[r2SCAN meta-GGA] Rh2TiIn [Fm-3m]: volume-normalized absorption cross section of a small nanosphere in water (400–700 nm) = 7.1 μm²/μm³, volume-normalized absorption cross section of a small nanosphere in water (700–1350 nm) = 5.0 μm²/μm³